At the SevenNet-l3i5 (machine-learned potential) level, hcp indium (P6_3/mmc, no. 194) (remark: doubtful: it relaxed to a cell whose proportions differ from the given one's by over 8%) shows an energy relative to the I4/mmm phase of 4.17 meV per atom. According to PET-OMAD-S (machine-learned potential), Mg2BaAs2 (Fddd, no. 70) has an energy relative to the I4/mmm phase of 48.04 meV per atom. At the TPSSh level, Mg2BaSb2 (P-3m1, no. 164) (remark: doubtful: it includes the strain energy of another functional's geometry) shows an energy relative to the I4/mmm phase of -30.06 meV per atom. According to HISS, Cu3Ni (P4/mmm, no. 123) (remark: doubtful: it includes the strain energy of another functional's geometry) has an energy relative to the I4/mmm phase of 10.98 meV per atom.